Simulation summary

crystal; symmetry; method; theoretical density [g/cm3]; decomposition energy ΔE_d (compound minus competing phases) [meV atom⁻¹]; atomisation energy per atom [eV atom⁻¹]
tetragonal BePdSe2; P42/mmc; r²SCAN; 5.84; 37; 3.87